Simulation summary

[WC+U] Ag2MnF6 (No. 12), Pb_Ag, on 1 of 6 sublattice sites: net spin magnetization integrated over the cell = 10 μB, largest single-site spin moment (m_max) = 3.130 μB
[DFT-r2SCAN] Ru3PtAl4 (No. 47), Ge_Al (next to 6 Al, 2 Pt and 6 Ru), on 1 of 16 sublattice sites: substitution energy = 0.88 eV
[mBEEF] Ti6InBi (No. 38), neutral In_Ti (site 4 of 4), 32-atom host supercell, chemical potentials taken from the elemental phases (remark: doubtful: it includes the strain energy of another functional's geometry): E_form = 0.18 eV
[r²SCAN+D3(BJ)-ATM] V7Ge (No. 200): electronic density of states near the Fermi level (within about 0.4 eV) = 0.959 states/eV per atom
[DFT-PBEsol] PdCuP2O7 (No. 5), neutral Vac_O (site 1 of 4), supercell size: 33 atoms (remark: not the ground state): electronic density of states near the Fermi level (within about 0.4 eV) = 0.548 states/eV per atom, spin polarisation in the vicinity of the Fermi level = -7.47 %, net spin magnetization integrated over the cell = 2.986 μB, largest single-site spin moment (m_max) = 0.645 μB
[DFT-PBEsol] WRu2Zn (P4/mmm): compression modulus = 256 GPa
[BEEF-vdW] La4BiAs2 (No. 11), neutral Ne_i, 28-atom host supercell, chemical potentials taken from the elemental phases (remark: doubtful: it includes the strain energy of another functional's geometry): E_form = 1.37 eV
[r²SCAN+rVV10] K2PdF6 (No. 164), Ni_Pd, on 1 of 6 sublattice sites: substitution energy = -1.33 eV